DFT results

SiO2 (amorphous, dried, strained exposed Si, 1.4 free OH/nm²), SiH3Cl adsorbed, A = 1.45 nm² per cell; transition-state theory on ωB97M-V//r²SCAN+rVV10 (remark: not checked against measurements; one patch of a glass that a learned potential made; the slab has a lower form); Ea(molecular desorption, 250 °C) in the Arrhenius rate law: 0.42 eV; log10(k_des/s⁻¹) for molecular desorption at 150 °C: 10.7; log10(k_des/s⁻¹) for molecular desorption at 250 °C: 11.7; log10(k_des/s⁻¹) for molecular desorption at 350 °C: 12.3; log10(k_des/s⁻¹) for molecular desorption at 450 °C: 12.8
amorphous Si3N4 with 4.3 NH2 and 4.3 NH per nm², TiCl4 adsorbed on a full inhibitor layer of acetic acid (bound by AcOH + NH2* → C2H3O2* + NH3; 4.3 per nm²), 1.16 nm² cell; transition-state theory on r²SCAN+rVV10 (remark: not checked against measurements; one patch of a glass that a learned potential made; the slab has a lower form; with estimated vibrations); Ea(molecular desorption, 250 °C) in the Arrhenius rate law: 1.11 eV; log₁₀ of the Arrhenius prefactor for desorption of the intact molecule, in s⁻¹, at 250 °C: 17.6; log10(k_des/s⁻¹) for molecular desorption at 150 °C: 4.4; log10(k_des/s⁻¹) for molecular desorption at 250 °C: 6.9; log10(k_des/s⁻¹) for molecular desorption at 350 °C: 8.6